Simulation summary

| crystal | space group | case | functional | remark | result |
|---|---|---|---|---|---|
| amorphous WO3 with 4.1 OH per nm² (a model of tungsten's native oxide) | - | reaction O-H* + MoO2Cl2 → O-MoO2Cl* + HCl, 1.46 nm² cell | HSE06-D3(BJ)//r2SCAN+rVV10 | not checked against measurements; one patch of a glass that a learned potential made | ΔE$_{rxn}$ (separated reactants → separated products, surface annealed) -0.28 eV |
| α-quartz SiO2 | P3221 | Mg on Si's site next to interstitial K, charge -1, atom: Mg with 4 O at 1.85 to 1.95 Å, part of the defect | HSE06 ΔSCF on r2SCAN geometries | such values missed their lab check, which had only other elements; the frozen core may make Mg's shifts 10 to 20% too large | Mg 2p core-level shift with respect to Mg_Si in the -2 charge state 1.40 eV |
| a-Ta$_2$O$_5$ (4.7 OH/nm²) | - | tetrakis(dimethylamido)hafnium adsorbed on a full inhibitor layer of acetylacetone (enol) (bound by Hacac + OH* → C5H7O2* + H2O; 3.1 per nm²), less one molecule per cell,, 1.27 nm² cell, gas at 10 Pa | transition-state theory on ωB97M-V//r2SCAN+rVV10 | not checked against measurements; one patch of a glass that a learned potential made; the slab has a lower form; with estimated vibrations | log10 of the equilibrium fractional coverage of the molecular (non-dissociated) precursor state at 250 °C, ignoring its reactions -13.6 |
| RuSi | Pm-3m | - | PBEsol on rescaled r2SCAN geometries | not checked against measurements | bulk ballistic G/A along [001] (T = 300 K) 0.455 ×10¹⁵ S/m² |
| Ruddlesden-Popper phase Sr$_5$Ti$_4$O$_{13}$ | - | (001) film at -2% biaxial strain, space group Ccce | PBEsol | not checked against measurements | theoretical band gap 2.05 eV |
| baddeleyite-type hafnium(IV) oxide | - | point defect Hg$_\text{Hf}$, in its lowest form at each charge | DD-r2SCAN | the supercell may bias an open shell's anisotropy; not checked against measurements | change in formation energy per unit tensile biaxial strain in the (001) plane for charge state -1 with the Fermi level at the valence band maximum -193 meV/%; dE_f/dε (uniaxial stress ∥ [100], tensile ε > 0, q = -1, E$_F$ = E$_{VBM}$) -102 meV/% |
| gas-phase dissociation Mo(CO)2(PH3)⁻ → Mo(CO)(PH3)⁻ (rearranged) + CO | - | - | ωB97M-V//ωB97X-D3(BJ) | not checked against measurements | ΔE of dissociation at 0 K 0.91 eV |
| ordered Hf$_{0.5}$Zr$_{0.5}$O$_2$ | Pc | point defect O$_\text{i}$, polar orthorhombic phase, Hf and Zr in alternate (001) planes, charge 0, at a 3-fold site of O, C1 symmetry | HSE06 at r2SCAN's lattice | the structure may be metastable in r2SCAN | bond length r(O–O) in the defect center 1.418 Å |